Task: estimate the r2SCAN result for Nd2Cd6Se9 (P-31m, no. 162) (remark: 4f moments left out).
Answer: magnetic moment per atom 0.00 μ_B/atom